Crystal, Symmetry, Case, Functional, Dissolution energy of molybdenum [eV], Solution energy of Mo at the solubility limit [eV], Volume change per Mo solute atom [Å^3]
cubic HfW7, Im-3m, dilute Mo impurity, r2SCAN, -0.97, -0.95, -3.4